Calculated properties

r2SCAN+rVV10 with independent particles and HSE06's gap, at long wavelengths predicts that In2Te5(I) has a long-wave birefringence by independent particles of 0.656 and a long-wave refractive index by independent particles of 3.49. r2SCAN gives delafossite AgAlO2 (R-3m, no. 166) a hole mass in the heaviest direction of 1.47 mₑ, a holes' distance to the next band at their edge of 1.59 eV, an electrons' least distance to the next band, among the states near their edge of 4.85 eV and a holes' least distance to the next band, among the states near their edge of 1.35 eV. r2SCAN gives Rb2O (P-3m1) a mean electron effective mass of 0.39 electron masses. vdW-DF3-opt2 gives ZrP2O6 (R-3, no. 148) a volume of 15.1 Å³ per atom. HSE06 predicts that CuInSnSe4 (I-4, no. 82) has a calculated least direct gap of 1.27 eV. G0W0 with spin-orbit coupling predicts that Tl2WO4 (P-3m1, no. 164) has a calculated band gap of 4.84 eV. r2SCAN predicts that CsCl3 (R-3m, no. 166) has a change of the mean refractive index with pressure of 58.74 10⁻³ per GPa, a largest acousto-optic figure of merit for longitudinal sound of 143.34 10⁻¹⁵ s³/kg and a largest Brillouin figure n⁷p²/ρv of 1276.5 10⁻⁹ m² s/kg. r2SCAN, from the optical spectrum gives Ba4Sb5Br2 (I4/mmm, no. 139) a plasma energy of the free electrons of 4.61 eV. r2SCAN+U gives LiCoF4 (P21/c, no. 14) a net magnetic moment of 0.00 μB per atom. r2SCAN predicts that YCo4B4 (P42/nmc, no. 137) has a volume of 9.6 Å³ per atom. HSE06 with spin-orbit coupling predicts that 2H-WS2 (P63/mmc) has an excess of the least direct gap over the band gap with spin-orbit coupling in HSE06 of 0.53 eV. r2SCAN predicts that BiNb2Se4 (R-3m, no. 166) has a net magnetic moment of 0.00 μB per atom. r2SCAN+rVV10 predicts that BaTaTe3 (P63/mmc, no. 194) has a field gradient Vzz at Ta of -25.13 10²¹ V/m², an asymmetry η of the gradient at Ta of 0.00, a frequency of ¹⁸¹Ta's highest NQR line of 412.8 MHz and a quadrupole coupling of ¹⁸¹Ta of 1926.4 MHz. r2SCAN+rVV10 with independent particles and HSE06's gap, where absorption reaches 1 per μm predicts that NaCuS (Pnma) has a photon energy at which absorption reaches 1 per μm of 1.85 eV. r2SCAN gives LuReC2 (P63/mmc, no. 194) a net magnetic moment of 0.00 μB per atom. r2SCAN predicts that KNa(IO3)2 (P21/c, no. 14) (remark: without LO-TO splitting) has a highest zone-center phonon frequency of 803 cm⁻¹. r2SCAN predicts that ScCuSi (P-62m) has a volume of 15.4 Å³ per atom. r2SCAN+rVV10 predicts that As4S10 (I-43m, no. 217) (spin-restricted) has a calculated least direct gap of 2.04 eV. r2SCAN predicts that CoPS (P213) has a density of 5.13 g/cm³, an energy above competing phases of 16 meV/atom and a cohesive energy of 4.28 eV/atom. Experiment gives CoPS (pyrite-type derivative, tetragonal) a density of 5.08 g/cm³ (298 K, X-ray density). HSE06 gives K2NiS2 (Cmc21) a calculated band gap of 2.64 eV. r2SCAN predicts that SrMg5As4 (P-3m1) has a least direct gap in r2SCAN, from whose bands the model starts of 1.87 eV. r2SCAN gives TiVH4 (P4/mmm, no. 123) a density of 4.15 g/cm³, an energy above competing phases of 2 meV/atom, a cohesive energy of 3.53 eV/atom and a states at Fermi level of 0.26 per eV per atom. r2SCAN+rVV10 gives La2Th3Sn3B (P63/mcm, no. 193) a volume of 28.9 Å³ per atom. r2SCAN+rVV10 gives RbHgI3 (Ama2, no. 40) a formation energy of -0.85 eV per atom.